Computed values

## HfZrO<sub>4</sub> in Pc, nearest-neighbor Al<sub>Hf</sub>–Al<sub>Hf</sub> pair, polar orthorhombic phase, Hf and Zr in alternate (001) planes, charge -1, spin 1/2, about C1 symmetry, nucleus: Al with 5 O at 1.86 to 2.21 Å, part of the defect, 2.75 Å from the atom with the most spin
HSE06 results
remark: this charge is never the stable one
quadrupole coupling eQVzz/h of ²⁷Al: 6.79 MHz
field-gradient asymmetry η: 0.26
net spin on the atom (in its Voronoi cell): -0.001 electrons
net s spin on the atom (in its PAW sphere): -0.001 electrons
net p spin on the atom (in its PAW sphere): -0.001 electrons

## AlN, nearest-neighbor Zr<sub>Al</sub>–Hf<sub>Al</sub> pair, charge 0, spin 1, about Cs symmetry, nucleus: Al with 4 N at 1.86 to 1.90 Å, 3.2 Å from the atom with the most spin, mean of 2 alike
r²SCAN on HSE06 geometries results
remark: the ground state is unsure; the sign means little, as η is near 1
quadrupole coupling eQVzz/h of ²⁷Al: 2.34 MHz

## corundum (Al<sub>2</sub>O<sub>3</sub>), nearest-neighbor H<sub>i</sub>–Hf<sub>Al</sub> pair, charge -1, spin 1/2, about C1 symmetry, nucleus: Al with 6 O at 1.83 to 1.98 Å, 3.66 Å from the atom with the most spin
PBEsol on HSE06 geometries results
quadrupole coupling eQVzz/h of ²⁷Al: -2.86 MHz
net spin on the atom (in its Voronoi cell): 0.007 electrons